Calculated properties

| formula | space group | case | method | remark | result |
|---|---|---|---|---|---|
| monoclinic Au₈InSn₂ | C2/m, monoclinic | - | PBEsol | - | DOS near EF (about ±0.4 eV) 0.337 states/eV per atom |
| tetragonal In₅BP₂As₄ | P4mm, tetragonal | - | HSE06 | doubtful | DOS near EF (about ±0.4 eV) 0.298 states/eV per atom |
| monoclinic Ag₄Fe₂Sn₂Se₇S | Pm, monoclinic | under 2 GPa | PBEsol+SOC | - | DOS near EF (about ±0.4 eV) 0.385 states/eV per atom; highest spin moment of any atom 3.124 μ_B; largest orbital moment magnitude on any atom 0.110 μ_B |
| monoclinic Zn₂HgO₃ | C2/m, monoclinic | - | TM | - | DOS near EF (about ±0.4 eV) 0.167 states/eV per atom |